DFT results

1. GdCuCd (P-62m, hexagonal), (10-10) slab, 12.8 Å film: HSE03 work function 3.17 eV
2. Hf3Zr3GaBi2 (P-62m, hexagonal), neutral Hf on the Zr site, 27-atom cell: r2SCAN+rVV10 density of states within about 0.4 eV of the Fermi level 0.380 states/eV per atom
3. MnPt3O6 (Cmmm), neutral O vacancy (4-fold site), 30-atom cell: AM05 (remark: not the ground state) net spin moment of the cell 13 μB, largest spin moment on one atom 4.404 μB
4. AgS2 (Cc, monoclinic), Te-on-S substitution (site 4 of 4), 1 in 24: SevenNet-l3i5 (machine-learned potential) substitution energy -0.06 eV
5. tantalum dioxyfluoride (TaO2F) (Imma, orthorhombic), neutral missing F atom, 32-atom cell: MS-B86bl (remark: doubtful) net spin moment of the cell 0.321 μB, largest spin moment on one atom 0.067 μB
6. rhodochrosite (MnCO3) (R-3c), neutral C vacancy, 40-atom cell: DFT-r2SCAN net spin moment of the cell 2.001 μB, largest spin moment on one atom 4.567 μB
7. Mg3RhAg2 (P-3m1), (10-10) surface, 3.9 Å film: HISS density of states within about 0.2 eV of the Fermi level 0.270 states/eV per atom
8. BaPd3Ga2 (P6/mmm), neutral Ba vacancy, 36-atom cell, from the pure elements: DFT-HSE06 (remark: doubtful: it includes the strain energy of another functional's geometry) formation energy 1.94 eV